double perovskite Cs2NaErCl6, substitutional oxygen impurity at the chlorine site, at the defect's most favorable μ limit by r2SCAN+rVV10 with HSE06 band edges -> formation energy at the VBM for charge state +2 0.77 eV, formation energy at the VBM for charge state +1 0.57 eV, formation energy at the VBM for charge state 0 2.28 eV, formation energy at the VBM for charge state -1 4.66 eV
HfZrO4 (Pc), F on O's site next to Si on Hf's site, an ordered alloy by HSE06 (remark: some electrons of F_O–Si_Hf(-5) may be the host's own; F_O–Si_Hf(-5) may not be converged; some electrons of Si_Hf(-2) may be the host's own) -> Eb (n-type limit, EF = Ec, energy released on pairing) 0.91 eV
scheelite CaWO4, calcium antisite on the tungsten site by r2SCAN with HSE06 band edges (remark: further charges may be stable) -> E(1-/0) - E_VBM 2.08 eV, E_CBM - E(1-/0) 3.60 eV, E(2-/1-) - E_VBM 2.49 eV, E_CBM - E(2-/1-) 3.19 eV, E(4-/2-) - E_VBM 2.73 eV, E_CBM - E(4-/2-) 2.95 eV
Ga1 In1 O4 Zn1 (R3m, #160), substitutional hafnium impurity at the zinc site by HSE06 (remark: further charges may be stable) -> E(1+/2+) - E_VBM 2.92 eV, E_CBM - E(1+/2+) 0.11 eV, E(0/1+) - E_VBM 3.00 eV, E_CBM - E(0/1+) 0.03 eV
c-Si, substitutional indium adjacent to hydrogen at an interstitial site by r²SCAN -> Eb (In(Si)^1- + H(i)^1+ → (In(Si)–H(i))^0, energy released on pairing) 0.96 eV
clinopyroxene CaZnGe2O6, oxygen-site vacancy, Wyckoff position 8f (0.14, 0.26, 0.66), at the chemical potential limit most favorable to the defect by r2SCAN with HSE06 band edges (remark: further charges may be stable) -> E_form (EF at midgap) 0.20 eV
Bi1 F1 Mo1 O4(20-1) surface (C2/m, #12), top layer O, then Bi by r²SCAN -> Δz of surface O (positive away from the slab center) -0.10 Å
Fe3 Ni2(001) surface (Immm, #71), top layer Fe, then Ni, Fe and Ni by r²SCAN -> average surface stress (fxx + fyy)/2 (positive in tension) -1.7 N/m
type-I clathrate Ba4Si23(110) surface, top layer 2 Si (out of BaSi4), then 2 Si by r²SCAN -> E_vac − EF 4.0 eV
Bi2SnS4 (R-3m) by r2SCAN+rVV10 -> E_form -0.4 eV atom⁻¹
Cu2 Rb2 S4 Ti1 (P4_2/mcm, #132), substitutional magnesium impurity at the copper site, at the defect's most favorable μ limit by r2SCAN with HSE06 band edges (remark: further charges may be stable) -> formation energy at the VBM for charge state +1 -0.54 eV, formation energy at the VBM for charge state 0 1.11 eV, formation energy at the VBM for charge state -1 3.94 eV
Rb2C6O4Br2·2H2O(11-1) surface (P2_1/c, #14), top layer Br (out of BrH), then a half-occupied layer of Rb2O2, H (out of BrH) and OH, from the bulk band edges by r2SCAN+rVV10 -> ionization potential 5.0 eV